First-principles data

At the r2SCAN level, B on Si's site with added H near the interface of pseudomorphic Si0.75Ge0.25 on Si(001) (d_int = 3.4 Å (in Si, from interface #1)) (remark: one site in one model; not checked against measurements) shows a binding energy (positive if bound) relative to interstitial H 6.8 Å into the Si (Fermi level at the VBM of Si0.75Ge0.25) of 0.87 eV, a binding energy (positive if bound) relative to interstitial H 6.8 Å into the Si (Fermi level at mid-gap of Si0.75Ge0.25) of 0.87 eV and a binding energy (positive if bound) relative to interstitial H 6.8 Å into the Si (Fermi level at the CBM of Si0.75Ge0.25) of 0.33 eV. At the r2SCAN level, P on Si's site with added H near the interface of pseudomorphic Si0.5Ge0.5 on Si(001) (d_int = 3.4 Å (in Si, from interface #1)) (remark: one site in one model; the passivant doesn't stay bonded at the defect; its depth differs with its charge; not checked against measurements) shows a binding energy (positive if bound) relative to interstitial H 6.8 Å into the Si (Fermi level at the VBM of Si0.5Ge0.5) of 0.43 eV, a binding energy (positive if bound) relative to interstitial H 6.8 Å into the Si (Fermi level at mid-gap of Si0.5Ge0.5) of 0.57 eV and a binding energy (positive if bound) relative to interstitial H 6.8 Å into the Si (Fermi level at the CBM of Si0.5Ge0.5) of 0.57 eV.